First-principles data

NbRe (Cmmm)
functional: GGA-PBEsol
density of states N(E) averaged over approximately EF ± 0.2 eV: 0.570 states/eV per atom
mean magnitude of the group velocity on the Fermi surface: 7.091 10⁵ m/s